{"compound": "AgAuO2", "space_group": "P2_1/c, no. 14", "system": "fluorine on the oxygen site", "method": "HSE06 hybrid DFT", "(+1/0) level relative to the valence band maximum [eV]": 1.11, "(+1/0) level's depth below the conduction band minimum [eV]": 0.71, "(0/-1) level relative to the valence band maximum [eV]": 1.32, "(0/-1) level's depth below the conduction band minimum [eV]": 0.49}
{"compound": "zinc-blende InP", "space_group": "F-43m", "system": "C on P's site next to a vacancy of In", "method": "r2SCAN meta-GGA", "remark": "C_P–v_In can rearrange into a lower defect; v_In can rearrange into a lower defect", "association energy for (C_P-V_In)^{-3} from C_P^{-1} + V_In^{-2} (energy cost of separating the pair) [eV]": -0.28}
{"compound": "Ca3BN3", "space_group": "P4/mmm, no. 123", "system": "neutral nitrogen vacancy, 1c position, (x, y, z) = (0.5, 0.5, 0), nitrogen-rich environment", "method": "r2SCAN meta-GGA", "formation energy without structural relaxation [eV]": 3.67}
{"compound": "CsKZrS3", "space_group": "C2/c, no. 15", "system": "barium on the potassium site", "method": "r2SCAN+rVV10 with HSE06 band edges", "remark": "further charges may be stable", "300 K emission peak width (FWHM) for capture of a VBM hole by the 0 charge state [eV]": 0.41}